Formula; Case; Theory; Remark; Isotropic ¹⁷⁷Hf hyperfine coupling a [MHz]; Axial ¹⁷⁷Hf hyperfine coupling b (A∥ = a + 2b) [MHz]
monoclinic HfO2; La substituting for Hf adjacent to Zr substituting for Hf, charge 0, spin 1/2, about C1 symmetry, nucleus: Hf with 7 O at 2.02 to 2.29 Å, 3.89 Å from the atom with the most spin; PBEsol on HSE06 geometries; the isotropic part lacks core polarization; 0.61; 3.47